amorphous HfO$_2$ with 6.7×10¹⁴ OH/cm², reaction O-H* + HfCpCl3 → O-HfCl3* + CpH (HfCpCl3 = trichloro(cyclopentadienyl)hafnium) at a full inhibitor layer of bis(dimethylamino)dimethylsilane (bound by SiMe2(NMe2)2 + H* → SiC4H12N* + C2H7N; 1.7 per nm²), less one molecule per cell,, surface cell area 1.19 nm², p = 10 Pa | transition-state theory on rev-vdW-DF2//r²SCAN+rVV10 (remark: not checked against measurements; includes a rearrangement of the surface; one patch of a glass that a learned potential made; other bonds change too; with estimated vibrations) | Arrhenius desorption energy E$_{des}$ of the gaseous product, T = 250 °C 0.56 eV | 250 °C desorption rate constant of the gaseous product, as log10(k/s⁻¹) 11.4
amorphous WO$_3$ with 4.1 × 10¹⁴ OH/cm² (model of W native oxide), reaction O-H* + Si(nPr)(OMe)3 → O-Si(nPr)(OMe)2* + MeOH (Si(nPr)(OMe)3 = trimethoxy(propyl)silane), surface cell area 1.46 nm², p = 10 Pa | transition-state theory on rev-vdW-DF2//r²SCAN+rVV10 (remark: not checked against measurements; an upper limit; one patch of a glass that a learned potential made) | Arrhenius desorption energy E$_{des}$ of the gaseous product, T = 250 °C 0.74 eV | 250 °C desorption rate constant of the gaseous product, as log10(k/s⁻¹) 10.4
SiOCH model surface of methylated a-SiO$_2$ (2.8 Si-CH$_3$/nm², 1.4 OH/nm²), reaction O-H* + PCl3 → O-PCl2* + HCl, surface cell area 1.45 nm², p = 10 Pa | transition-state theory on rev-vdW-DF2//r²SCAN+rVV10 (remark: not checked against measurements; one patch of a glass that a learned potential made; the slab may have a lower form) | Arrhenius desorption energy E$_{des}$ of the gaseous product, T = 250 °C 0.18 eV | 250 °C desorption rate constant of the gaseous product, as log10(k/s⁻¹) 12.3
amorphous TiO$_2$ with 4.1×10¹⁴ OH/cm², reaction O-H* + HfCp2Me2 → O-Hf(C5H5)2Me* + CH4 (HfCp2Me2 = bis(cyclopentadienyl)dimethylhafnium), surface cell area 1.46 nm², p = 10 Pa | transition-state theory on HSE06-D3(BJ)//r²SCAN+rVV10 (remark: not checked against measurements; one patch of a glass that a learned potential made) | Arrhenius desorption energy E$_{des}$ of the gaseous product, T = 250 °C 0.20 eV | 250 °C desorption rate constant of the gaseous product, as log10(k/s⁻¹) 11.0
amorphous Si$_3$N$_4$ with surface densities of 4.3 NH$_2$ and 4.3 NH per nm², reaction Mo(CO)6 → Mo(CO)5* + CO, surface cell area 1.16 nm², p = 10 Pa | transition-state theory on HSE06-D3(BJ)//r²SCAN+rVV10 (remark: not checked against measurements; its edge-sharing tetrahedra may be unusually reactive; one patch of a glass that a learned potential made; the slab has a lower form) | Arrhenius desorption energy E$_{des}$ of the gaseous product, T = 250 °C 0.26 eV | 250 °C desorption rate constant of the gaseous product, as log10(k/s⁻¹) 11.9
hydroxylated m-ZrO$_2$($\bar{1}$11), bridging OH coverage 4.5 nm⁻², reaction [C4H11O3P]* + Ru(tmm)(CO)3 → [C4H11O3P]Ru(tmm)(CO)2* + CO (Ru(tmm)(CO)3 = tricarbonyl(trimethylenemethane)ruthenium) at a full inhibitor layer of butylphosphonic acid (bound by BuPO3H2 + OH* → PC4H10O3* + H2O; 4.5 per nm²), less one molecule per cell,, surface cell area 1.33 nm², p = 10 Pa | transition-state theory on ωB97M-V//r²SCAN+rVV10 (remark: not checked against measurements; the reference layer relaxed to a lower form; with estimated vibrations) | Arrhenius desorption energy E$_{des}$ of the gaseous product, T = 250 °C 0.20 eV | 250 °C desorption rate constant of the gaseous product, as log10(k/s⁻¹) 10.2
amorphous Al$_2$O$_3$ with 7.2×10¹⁴ OH/cm², reaction OH* + iPrOH → OiPr* + H2O (iPrOH = isopropanol), surface cell area 1.11 nm², p = 10 Pa | transition-state theory on HSE06-D3(BJ)//r²SCAN+rVV10 (remark: not checked against measurements; one patch of a glass that a learned potential made; the slab has a lower form) | Arrhenius desorption energy E$_{des}$ of the gaseous product, T = 250 °C 0.48 eV | 250 °C desorption rate constant of the gaseous product, as log10(k/s⁻¹) 11.4
amorphous Ta$_2$O$_5$ with 4.7×10¹⁴ OH/cm², reaction [C4H9S]* + MoO2Cl2 → Cl* + [C4H9S]MoO2Cl at a full inhibitor layer of butanethiol (bound by BuSH + OH* → C4H9S* + H2O; 3.1 per nm²), surface cell area 1.27 nm², p = 10 Pa | transition-state theory on HSE06-D3(BJ)//r²SCAN+rVV10 (remark: not checked against measurements; one patch of a glass that a learned potential made; the slab has a lower form; with estimated vibrations) | Arrhenius desorption energy E$_{des}$ of the gaseous product, T = 400 °C 1.41 eV | 400 °C desorption rate constant of the gaseous product, as log10(k/s⁻¹) 9.9
pristine TiN(100), reaction CHO2* → H* + CO2 at a full inhibitor layer of HCOOH (bound by HCOOH → CHO2* + ½ H2; 5.6 per nm²), supercell area of 1.78 nm² | transition-state theory on optB88-vdW//r²SCAN+rVV10 (remark: r2SCAN+rVV10 missed its lab check on layers' densities and losses) | Arrhenius desorption energy E$_{des}$ of the gaseous product, T = 250 °C 0.66 eV | 250 °C desorption rate constant of the gaseous product, as log10(k/s⁻¹) 8.9
Si(100)-2×1:H, with a single H on every dimer atom, reaction Si-H* + RuCp2 → Si-Ru(C5H5)* + CpH (RuCp2 = bis(cyclopentadienyl)ruthenium), surface cell area 1.18 nm², p = 10 Pa | transition-state theory on r²SCAN+rVV10 (remark: not checked against measurements) | Arrhenius desorption energy E$_{des}$ of the gaseous product, T = 250 °C 0.55 eV | log10 of the pre-exponential of the product desorption step in s⁻¹ at 250 °C 18.1 | 250 °C desorption rate constant of the gaseous product, as log10(k/s⁻¹) 12.7
pristine Ru(0001), reaction [C7H5O]* + Ru(tmm)(CO)3 → [C7H5O]Ru(tmm)(CO)2* + CO (Ru(tmm)(CO)3 = tricarbonyl(trimethylenemethane)ruthenium) at a full inhibitor layer of benzaldehyde (bound by benzaldehyde → C7H5O* + ½ H2; 2.5 per nm²), surface cell area 1.57 nm², p = 10 Pa | transition-state theory on r²SCAN+rVV10 (remark: not checked against measurements; with estimated vibrations) | Arrhenius desorption energy E$_{des}$ of the gaseous product, T = 250 °C 0.24 eV | log10 of the pre-exponential of the product desorption step in s⁻¹ at 250 °C 14.6 | 250 °C desorption rate constant of the gaseous product, as log10(k/s⁻¹) 12.3
Cu$_2$O(100) with 5.6 bridging OH/nm² (model of native copper oxide), reaction C5H7O2* + H2 → Hacac + H* at a full inhibitor layer of acetylacetone (enol) (bound by Hacac + OH* → C5H7O2* + H2O; 2.8 per nm²), surface cell area 1.43 nm², p = 10 Pa | transition-state theory on r²SCAN+rVV10 (remark: this method missed its lab check on layers' densities and losses) | Arrhenius desorption energy E$_{des}$ of the gaseous product, T = 250 °C 0.55 eV | log10 of the pre-exponential of the product desorption step in s⁻¹ at 250 °C 17.7 | 250 °C desorption rate constant of the gaseous product, as log10(k/s⁻¹) 12.4